Within r2SCAN+rVV10, NaCdSbS3 in C2/c is found to have a B0 of 29 GPa.

Within r2SCAN, orthorhombic BaCu2Ge in Pmmn, No. 59 is found to have a B0 of 58 GPa.